1. B2 nickel monoaluminide, Zn incorporated on the Al sublattice, 1 of 16 replaced: DFT-PBE (remark: doubtful: it includes the strain energy of another functional's geometry) substitution energy 0.83 eV
2. SnTe4Zr (space group P-3m1), In incorporated on the Sn sublattice, 1 of 4 replaced: DFT-r2SCAN (remark: doubtful: it includes the strain energy of another functional's geometry) substitution energy -0.20 eV
3. ordered Ba0.5Sr0.5TiO3 (space group I4mm), N incorporated on the O sublattice (6-fold site), 1 of 18 replaced: SevenNet-0 (machine-learned potential) substitution energy 4.76 eV
4. AlGa4N6Sc (space group Cm), S incorporated on the N sublattice (site 2 of 6), 1 of 18 replaced: DFT (LDA) (remark: doubtful: it includes the strain energy of another functional's geometry) substitution energy 3.27 eV
5. SSb2SeTe (space group R3m), Cl incorporated on the S sublattice, 1-in-7 doping, with -1.5% equibiaxial strain parallel to (0001): PBE+D3(BJ) substitution energy 0.31 eV
6. Ag5O6Pb2 (space group P-31m), Sn incorporated on the Pb sublattice, 1 of 4 replaced: DFT (LDA) (remark: doubtful: it includes the strain energy of another functional's geometry) substitution energy -1.82 eV
7. MoPt2Si3 (space group Pmc21), Ga incorporated on the Si sublattice (next to 1 Mo, 5 Pt and 2 Si), 1 of 12 replaced: DFT-PBEsol substitution energy 0.31 eV
8. ordered Ta0.5Nb0.5C (space group R-3m), W incorporated on the Nb sublattice, 1 of 7 replaced: PET-MAD-S 1.6 (machine-learned potential) substitution energy 1.79 eV
9. AlB2-type tantalum diboride, Zr incorporated on the Ta sublattice, 1-in-8 doping, with +0.75% equibiaxial strain parallel to (0001): PET-MAD-S 1.6 (machine-learned potential) substitution energy -1.25 eV
10. cadmium diarsenide (CdAs2) (space group I4122), Ag incorporated on the Cd sublattice, 1 of 8 replaced: DFT-r2SCAN substitution energy 1.17 eV
11. As2In3Sb (space group P3m1), Ge incorporated on the Sb sublattice, 1 of 4 replaced: DFT-r2SCAN substitution energy 0.76 eV
12. Pd (space group Fm-3m), Ru substituting for Pd, 1 in 27: optB86b-vdW (remark: doubtful: it includes the strain energy of another functional's geometry) substitution energy 0.66 eV
13. ordered Cd0.2Zn0.8S0.6Se0.4 (space group Cm), As incorporated on the Se sublattice (site 2 of 2), 1 of 6 replaced: PET-OMat-S (machine-learned potential) substitution energy 1.86 eV
14. Ge6Si5Sn (space group Pm), B incorporated on the Si sublattice (site 4 of 5), 1 of 10 replaced: DFT (LDA) (remark: doubtful: it includes the strain energy of another functional's geometry) substitution energy 0.90 eV
15. ordered ZnSn0.5Ge0.5N2 (space group Pc), Sb incorporated on the Ge sublattice, 1 of 4 replaced: DFT-PBE substitution energy 2.42 eV
16. ordered W0.5Mo0.5Se2 (space group P-6m2), Sb incorporated on the W sublattice, 1 of 4 replaced: PBE+D3(BJ) (remark: doubtful: the cell isn't fully relaxed) substitution energy 4.38 eV